Formula & Space group & Method & Remark & NiIn$_{2}$–NiSn$_{2}$ mixing energy (I4/mcm endmembers as reference) [meV/atom] \\
\hline
orthorhombic NiInSn & Ima2 & r²SCAN+rVV10 & doubtful: the cell and its end members may not have kept one structure & -27.52 \\